Simulation summary

PBE gives a Sn2NiSr(110) slab in Cmcm (spin-unpolarized) an E_vac − E_F of 3.1 eV.